First-principles data

When TaNbP₂ (Cm) (+0.8% biaxial strain in the (010) plane) is calculated with GGA-PBEsol, the longest Ta–X distance (X = first-shell neighbor) is 2.532 angstrom and the strain along the (010) plane normal is -0.667 %.
When TaNbO₅ (Pmc2₁) is calculated with GGA-PBEsol, the longest Ta–X distance (X = first-shell neighbor) is 2.049 angstrom.